Simulation summary

When trigonal MgCdZn₂S₄ (P3m1) (under uniaxial strain of +3% in the [0001] direction) is calculated with GGA-PBEsol, the lattice parameter along the a axis is 3.879 Å, the unit-cell parameter c is 13.27 Å, the density is 3.799 g/cm^3, the mean NN distance is 2.376 Å, the minimum first-shell coordination distance d_min of S is 2.337 Å and the longest S–neighbour distance in the first coordination sphere is 2.538 Å.
When rhombohedral Ba₂Mn₃Fe₁₂Ga₂ (R3̄m) is calculated with GGA-PBE, the lattice parameter along the a axis is 8.778 Å and the unit-cell parameter c is 12.35 Å.
When tetragonal FeCoO₂ (P4/mmm) ((001) plane strained biaxially by +0.75%) is calculated with GGA-PBEsol (remark: not the ground state), the lattice parameter along the a axis is 3.012 Å, the unit-cell parameter c is 4.156 Å, the density is 6.463 g/cm^3, the mean NN distance is 2.078 Å, the minimum first-shell coordination distance d_min of Fe is 2.078 Å and the longest Fe–neighbour distance in the first coordination sphere is 2.130 Å.
We ran GGA-PBE on face-centered cubic Ir ((111) plane strained biaxially by +1.5%) and found that its lattice parameter along the a axis is 3.899 Å, its density is 21.54 g/cm^3, its mean NN distance is 2.736 Å, its minimum first-shell coordination distance d_min of Ir is 2.736 Å, its longest Ir–neighbour distance in the first coordination sphere is 2.778 Å and its out-of-plane strain ε_⊥ for the (111) orientation is -0.781 %. Measurements on unstrained Ir (cubic, Fm-3m) find a density of 22.5 g/cm³. Measurements on unstrained Ir (fcc, Fm-3m) find a = 3.84 Å (298 K).